{"formula": "orthorhombic Ta₃N₅", "case": "Ti_Ta, on the 4c site with 6 N neighbours at a mean 2.08 Å", "xc": "HSE06", "remark": "less sure for a partly filled d or f shell; this method missed its lab check", "transition level ε(3+/-) measured from the VBM [eV]": 0.99, "transition level ε(3+/-) measured down from the CBM [eV]": 1.28}
{"formula": "β-Si₃N₄", "case": "Ag_Si, net spin 2 μB at charge -1 and 1 μB at charge -2", "xc": "r2SCAN", "remark": "this method missed its lab check", "transition level ε(-/2-) measured from the VBM [eV]": 1.52, "transition level ε(-/2-) measured down from the CBM [eV]": 3.47}
{"formula": "excess Ru atom dissolved in OSG (SiCOH) with 1 methyl : 3 Si", "case": "mean over cells' lowest sites", "xc": "r²SCAN+rVV10 on r²SCAN geometries", "remark": "not checked against measurements; the glass is a bond-switching model", "transition level ε(2+/+) measured from the VBM [eV]": 1.17, "transition level ε(+/0) measured from the VBM [eV]": 2.55, "transition level ε(0/-) measured from the VBM [eV]": 4.93}
{"formula": "alpha-CaF₂", "case": "Sn_Ca", "xc": "r²SCAN with HSE06 band edges", "remark": "the host's gap may be too narrow", "transition level ε(2+/0) measured from the VBM [eV]": 4.29, "transition level ε(2+/0) measured down from the CBM [eV]": 5.16, "transition level ε(0/2-) measured from the VBM [eV]": 8.26, "transition level ε(0/2-) measured down from the CBM [eV]": 1.18}
{"formula": "Ti_Mo-V_Se defect pair in a free-standing 2H-MoSe₂ monolayer", "xc": "r²SCAN+rVV10", "remark": "such values missed their lab check", "transition level ε(+/0) measured from the VBM [eV]": -0.12, "transition level ε(+/0) measured down from the CBM [eV]": 1.69, "CTL (+1/0) w.r.t. vacuum [eV]": -5.70, "transition level ε(0/-) measured from the VBM [eV]": 0.65, "transition level ε(0/-) measured down from the CBM [eV]": 0.92, "CTL (0/-1) w.r.t. vacuum [eV]": -4.93}
{"formula": "alpha-quartz GeO₂", "sg": "P3₁21, no. 152", "case": "Ga_Ge", "xc": "HSE06", "remark": "the host's gap may be too narrow; not checked against measurements", "transition level ε(0/-) measured from the VBM [eV]": 1.62, "transition level ε(0/-) measured down from the CBM [eV]": 4.24}
{"formula": "rutile SnO₂", "case": "P_O", "xc": "DD-RSH-CAM", "remark": "the host's gap may be too wide; this method missed its lab check", "transition level ε(+/0) measured from the VBM [eV]": 3.71, "transition level ε(+/0) measured down from the CBM [eV]": 0.43, "transition level ε(0/-) measured from the VBM [eV]": 3.99, "transition level ε(0/-) measured down from the CBM [eV]": 0.15}
{"formula": "monoclinic HfO₂", "case": "Wᵢ", "xc": "HSE06", "remark": "a lower state may be missing; spin-orbit coupling matters here, and is left out; less sure for a partly filled d or f shell; the host's gap may be too narrow; this method missed its lab check", "transition level ε(2+/+) measured from the VBM [eV]": 3.85, "transition level ε(2+/+) measured down from the CBM [eV]": 1.83, "transition level ε(+/0) measured from the VBM [eV]": 4.44, "transition level ε(+/0) measured down from the CBM [eV]": 1.24}
{"formula": "cuprite Cu₂O", "case": "Fe_Cu", "xc": "r²SCAN with HSE06 band edges", "remark": "spin-orbit coupling matters here, and is left out; less sure for a partly filled d or f shell; this method missed its lab check", "transition level ε(+/0) measured from the VBM [eV]": 1.07, "transition level ε(+/0) measured down from the CBM [eV]": 0.96}
{"formula": "α-AlF₃", "case": "C_F", "xc": "HSE06", "remark": "the host's gap may be too narrow", "transition level ε(0/-) measured from the VBM [eV]": 6.77, "transition level ε(0/-) measured down from the CBM [eV]": 3.76, "transition level ε(-/2-) measured from the VBM [eV]": 9.23, "transition level ε(-/2-) measured down from the CBM [eV]": 1.31, "transition level ε(2-/3-) measured from the VBM [eV]": 10.11, "transition level ε(2-/3-) measured down from the CBM [eV]": 0.43}
{"formula": "alpha-quartz SiO2", "sg": "P3221", "case": "C on Si's site", "xc": "r²SCAN with HSE06 band edges + a polaron self-interaction correction", "remark": "the host's gap may be too narrow", "transition level ε(+/0) measured from the VBM [eV]": 2.02, "transition level ε(+/0) measured down from the CBM [eV]": 5.78}
{"formula": "bixbyite In2O3", "sg": "Ia-3", "case": "interstitial Ni", "xc": "G0W0 from r²SCAN + r²SCAN relaxation energies", "remark": "a lower state may be missing; less sure for a partly filled d or f shell; a charge may not be stable; an unsure finite-size correction; the carriers may be the host's own; the host's gap may be too narrow; not converged with the cell's size; not checked against measurements", "transition level ε(4+/3+) measured from the VBM [eV]": 0.18}